Simulation summary

interstitial Si near the interface of SiO2 on Si3N4, 6.6 Å into the amorphous Si3N4 from interface 2, bonded to 4 N at charge +4, bonded to 1 H + 2 N + 1 Si at charge -2 by TASK (remark: one site in one model; one charge is only metastable; the glass itself may hold the carrier; its rebonding leaves an atom further out short of a bond; the defect moves or rebonds away from this site; not converged with the cell's size; the same calculation in HSE06 missed its lab check) => defect level (+3/+2) above EV of a-Si3N4 -0.31 eV